Computed values

bilayer of α-In2Se3 (fourfold side up) on α-In2Se3 (fourfold side down) sliding from AbBcA BcAaB to AbBcA CaBbC stacking, stacking order: bottom → top, anions: uppercase by r2SCAN+rVV10 (remark: not checked against measurements) => lattice constant (fixed at the lone layer's) 4.028 Å, magnitude of the electrostatic potential step across a lone α-In2Se3 layer on this lattice 1.364 V, interlayer binding energy (in AbBcA BcAaB stacking) 16.29 meV/Å², peak interlayer shear stress (out of AbBcA BcAaB stacking) 354 MPa
α-Si3N4, substitutional Ag impurity at the Si site, at the 6c position, 4 × N at ⟨d⟩ = 1.74 Å by HSE06 => distance from the Ag atom to its nearest neighbour, N (charge -2) 2.04 Å, displacement of the Ag atom from the lattice site (charge -2) 0.22 Å, distance from the Ag atom to its nearest neighbour, N (charge -3) 2.07 Å, displacement of the Ag atom from the lattice site (charge -3) 0.68 Å
cubic Y2O3 (Ia-3), Ti migration by the vacancy mechanism, path: the lowest for long-range travel, on Y's site, paired with a vacancy of Y, charge -2 by r2SCAN (remark: not checked against measurements) => migration barrier 2.75 eV
dissociative ionization of gaseous CClBr2 into CBr2 + Cl⁺ + 2 e⁻ by electron impact by B2GP-PLYP-D3(BJ)//ωB97X-D3(BJ) (remark: not checked against measurements) => thermochemical threshold energy at 0 K 15.86 eV
Bi dissolved interstitially in low-k organosilicate glass (SiCOH) with two CH3 groups for every three Si, +1 charge state, Fermi level at the middle of the gap, averaged over supercells using the most stable site in each by DD-PBE0 on r2SCAN geometries (remark: not checked against measurements; the glass is a bond-switching model) => solution energy (against a free Bi atom) 0.37 eV
one germanium atom incorporated on the molybdenum sublattice of tetragonal MoSi2 at 5.0 Å below the silicon-terminated (112) face by BEEF-vdW on rescaled rev-vdW-DF2 geometries (remark: the same calculation in rev-vdW-DF2 missed its lab check on pure metals) => substitution energy (Ge taken from solid Ge, Mo returned to solid Mo) 4.60 eV
(2×1) Si(100) with one hydrogen atom chemisorbed on each atom of the surface dimers, etch step (*Si)2(*SiH)SiF + HF(g) → (*Si)(*SiH)SiF2 + *SiH (HF breaking the Si-Si back bond; biaxially strained by +2%), in-plane cell area of 1.23 nm² by HSE06-D3(BJ)//r2SCAN+rVV10 (remark: r2SCAN+rVV10 missed its lab check on barriers) => activation barrier (from the adsorbed state) 1.67 eV, transition-state energy (relative to the separated reactants) 1.34 eV, reverse barrier 2.07 eV
gas-phase electron-impact dissociative ionization e + (CF3)2CHOH → CF3CH(CF2)OH⁺ + F + 2e, parent molecule: hexafluoroisopropanol by CCSD(T)//ωB97X-D3(BJ) => thermochemical threshold energy at 0 K 13.72 eV